NiAs-type titanium arsenide (P63/mmc), As_Ti + Ti_As antisite pair, charge: 0 by r²SCAN => energy to exchange two nearby atoms 7.43 eV
orthorhombic Ca3In2As4 (Pnnm), Ca_In + In_Ca antisite pair, charge: 0 by r2SCAN+rVV10 => energy to exchange two nearby atoms 1.71 eV
Ga4SbAs3 (P-43m), As and Sb on each other's sites, charge: 0 by r2SCAN+rVV10 => energy to exchange two nearby atoms -0.17 eV
beta-indium monoselenide, In_Se + Se_In antisite pair, charge: 0 by r2SCAN+rVV10 (remark: ends as another defect, in which an exchanged atom lies far from the site that it was given) => energy to exchange two nearby atoms 4.80 eV
Mg6Cu16Si7 (Fm-3m), Cu and Si on each other's sites, charge: 0 by r²SCAN => energy to exchange two nearby atoms 1.03 eV
Ca3Pd4As4 (Immm), As and Pd on each other's sites, charge: 0 by r²SCAN => energy to exchange two nearby atoms 1.12 eV
monoclinic Zn2Ti3O8 (C2/m), Ti_Zn + Zn_Ti antisite pair, charge: 0 by r²SCAN => energy to exchange two nearby atoms 0.90 eV
orthorhombic LaFeSi2 (Cmcm), Fe_Si + Si_Fe antisite pair, charge: 0 by r²SCAN => energy to exchange two nearby atoms 1.41 eV
Ir3Si (I4/mcm), Ir and Si on each other's sites, charge: 0 by r²SCAN => energy to exchange two nearby atoms 2.26 eV
tetragonal ordered MgSe0.2S0.8 (I4/mmm), S_Se + Se_S antisite pair, charge: 0 by r²SCAN => energy to exchange two nearby atoms -0.08 eV
monoclinic GeTa2O6 (Cc), Ge_Ta + Ta_Ge antisite pair, charge: 0 by r²SCAN => energy to exchange two nearby atoms 3.84 eV
La6P2Se3S (C2/m), S and Se on each other's sites, charge: 0 by r2SCAN+rVV10 => energy to exchange two nearby atoms 0.12 eV